According to DFT-PBEsol, ordered Si₀.₅Sn₀.₅ in P3m1, trigonal (biaxially strained by -1% in the (112̄0) plane) has a calculated VBM–CBM gap of 0.00 eV. At the DFT-PBE level, LaIn₂Sn in P4/mmm, tetragonal shows a bulk modulus of 52 GPa.